Ti4PtAl7 [Pmmm] | EAM (force field) | shear modulus (Hill average) 24.96 GPa | Young's modulus (Hill average) 67.06 GPa | Poisson's ratio (Hill average) 0.344 | longitudinal speed of sound in a polycrystal 4.700 km/s | transverse speed of sound in a polycrystal 2.295 km/s | elastic Debye temperature 299.6 K
zinc-blende GaP [F-43m] | LAK | shear modulus (Hill average) 55.99 GPa | Young's modulus (Hill average) 136.2 GPa | elastic constant C11 132.4 GPa | elastic constant C12 53.69 GPa | elastic constant C44 70.89 GPa; vs experiment: shear modulus = 56.5 GPa, Young's modulus = 140 GPa, C11 = 141 GPa, C12 = 63 GPa (cubic, single crystal, 298 K), C44 = 70.47 GPa (zincblende, single crystal, 300 K, n-type, 1-8e16 cm-3)
RbCuF3 [Pm-3m], on the lattice of RbFeF3 | PET-OMat-S (machine-learned potential) | shear modulus (Hill average) 25.08 GPa | Young's modulus (Hill average) 64.19 GPa | elastic constant C11 71.78 GPa | elastic constant C12 36.93 GPa | elastic constant C44 32.02 GPa
LiIn3 [Pm-3m] | MACE-MPA-0 (machine-learned potential) | shear modulus (Hill average) 11.70 GPa | Young's modulus (Hill average) 31.64 GPa | elastic constant C11 50.47 GPa | elastic constant C12 28.50 GPa | elastic constant C44 12.19 GPa | Poisson's ratio (Hill average) 0.353
Ta2Nb3C5 [R-3m] | PET-OMAD-S (machine-learned potential) | shear modulus (Hill average) 142.0 GPa | Young's modulus (Hill average) 365.3 GPa | elastic constant C11 466.8 GPa | elastic constant C12 174.8 GPa | elastic constant C13 215.0 GPa | elastic constant C33 419.8 GPa
orthorhombic ordered Ga0.75Al0.25P0.75Sb0.25 [Pmm2] | GFN1-xTB (tight binding) | shear modulus (Hill average) 28.88 GPa | Young's modulus (Hill average) 75.95 GPa
rhombohedral AuInO2 [R-3m], in the unit cell of AgInO2 | MACE-MPA-0 (machine-learned potential) | shear modulus (Hill average) 38.97 GPa | Young's modulus (Hill average) 104.1 GPa | elastic constant C11 140.3 GPa | elastic constant C12 65.07 GPa | elastic constant C13 80.50 GPa | elastic constant C33 265.1 GPa
cubic WO3 [Pm-3m] | PET-OMAD-S (machine-learned potential) | shear modulus (Hill average) 125.0 GPa | Young's modulus (Hill average) 318.3 GPa | energy relative to the P6/mmm structure -3.35 meV/atom | Poisson's ratio (Hill average) 0.273 | longitudinal speed of sound in a polycrystal 7.574 km/s | transverse speed of sound in a polycrystal 4.231 km/s
rhombohedral Y3AlN4 [R-3m], in the unit cell of Y3ScN4 | DFT (LDA) | shear modulus (Hill average) 74.55 GPa | Young's modulus (Hill average) 192.3 GPa | elastic constant C11 274.5 GPa | elastic constant C12 118.0 GPa | elastic constant C13 62.22 GPa
rhombohedral CuCdZn4O6 [R3] | CHGNet 0.3.0 (machine-learned potential) | shear modulus (Hill average) 23.99 GPa | Young's modulus (Hill average) 66.91 GPa | elastic constant C11 146.4 GPa | elastic constant C12 95.64 GPa | elastic constant C13 81.55 GPa | elastic constant C33 142.1 GPa
CrMnS2 [Imm2] | MACE-MPA-0 (machine-learned potential) | shear modulus (Hill average) 27.08 GPa | Young's modulus (Hill average) 67.39 GPa | Poisson's ratio (Hill average) 0.244 | longitudinal speed of sound in a polycrystal 4.263 km/s | transverse speed of sound in a polycrystal 2.480 km/s | elastic Debye temperature 324.2 K
monoclinic ordered PdGe0.25Si0.75 [Pm] | PET-OMat-S (machine-learned potential) | shear modulus (Hill average) 48.35 GPa | Young's modulus (Hill average) 129.8 GPa
CuAu-I-type GaAs0.5Sb0.5 | PBE+D3(BJ) (remark: doubtful) | shear modulus (Hill average) 31.53 GPa | Young's modulus (Hill average) 79.88 GPa | elastic constant C11 99.15 GPa | elastic constant C12 30.36 GPa | elastic constant C13 41.05 GPa | elastic constant C33 90.17 GPa
WNbCSi [R3m] | MACE-MPA-0 (machine-learned potential) | shear modulus (Hill average) 59.38 GPa | Young's modulus (Hill average) 159.5 GPa | elastic constant C11 260.7 GPa | elastic constant C12 120.8 GPa | elastic constant C13 133.6 GPa | elastic constant C33 229.4 GPa
hexagonal ordered W0.5Mo0.5STe [P-6m2] | PBE+D3(BJ) | shear modulus (Hill average) 42.15 GPa | Young's modulus (Hill average) 101.8 GPa | elastic constant C11 179.3 GPa | elastic constant C12 54.50 GPa | elastic constant C13 13.40 GPa | elastic constant C33 70.34 GPa
ScN [P63mc], on the lattice of InN | DFT-PBEsol | shear modulus (Hill average) 51.87 GPa | Young's modulus (Hill average) 132.8 GPa | elastic constant C11 183.4 GPa | elastic constant C12 78.42 GPa | elastic constant C13 67.75 GPa
tetragonal ordered Sn0.5Ge0.5Se0.75Te0.25 [P4/mmm] | DFT (LDA) | shear modulus (Hill average) 37.84 GPa | Young's modulus (Hill average) 93.99 GPa | elastic constant C11 167.1 GPa | elastic constant C12 7.85 GPa | elastic constant C13 8.52 GPa | elastic constant C33 162.2 GPa
monoclinic MnZnS2 [Cm] | PET-OMat-S (machine-learned potential) | shear modulus (Hill average) 23.48 GPa | Young's modulus (Hill average) 62.56 GPa | Poisson's ratio (Hill average) 0.332 | longitudinal speed of sound in a polycrystal 5.082 km/s | transverse speed of sound in a polycrystal 2.548 km/s | elastic Debye temperature 307.6 K
trigonal AlBNP [P3m1], in the unit cell of AlBNAs | SevenNet-0 (machine-learned potential) | shear modulus (Hill average) 45.51 GPa | Young's modulus (Hill average) 118.1 GPa | elastic constant C11 165.6 GPa | elastic constant C12 64.62 GPa | elastic constant C13 63.83 GPa | elastic constant C33 157.6 GPa
trigonal CoAuCu [P3m1] | EAM (force field) | shear modulus (Hill average) 38.12 GPa | Young's modulus (Hill average) 105.2 GPa | elastic constant C11 213.7 GPa | elastic constant C12 120.9 GPa | elastic constant C13 106.7 GPa | elastic constant C33 223.4 GPa
monoclinic Nb2WHfO8 [C2/m] | PET-OMat-S (machine-learned potential) | shear modulus (Hill average) 75.48 GPa | Young's modulus (Hill average) 202.2 GPa | Poisson's ratio (Hill average) 0.340 | longitudinal speed of sound in a polycrystal 6.462 km/s | transverse speed of sound in a polycrystal 3.185 km/s | elastic Debye temperature 457.8 K
Fe3Ag2Co3Ga2 [P4mm] | MACE-MPA-0 (machine-learned potential) | shear modulus (Hill average) 45.20 GPa | Young's modulus (Hill average) 120.6 GPa | elastic constant C11 185.6 GPa | elastic constant C12 86.35 GPa | elastic constant C13 102.6 GPa | elastic constant C33 141.9 GPa
tetragonal Li5HfNAs2 [P4/mmm] | MACE-MPA-0 (machine-learned potential) | shear modulus (Hill average) 48.70 GPa | Young's modulus (Hill average) 119.8 GPa | elastic constant C11 147.7 GPa | elastic constant C12 25.07 GPa | elastic constant C13 29.66 GPa | elastic constant C33 212.3 GPa
wurtzite Si0.5Ge0.5 | PET-OMAD-S (machine-learned potential) | shear modulus (Hill average) 47.14 GPa | Young's modulus (Hill average) 117.4 GPa | elastic constant C11 143.6 GPa | elastic constant C12 50.17 GPa | elastic constant C13 34.61 GPa | elastic constant C33 166.8 GPa